Calculated properties

Experimentally, PtSi (Pnma) has a work function of 5.4 eV (300 K). The (210) surface of orthorhombic PtSi [Pnma] was studied in r²SCAN, where its workfunction equals 5.23 eV.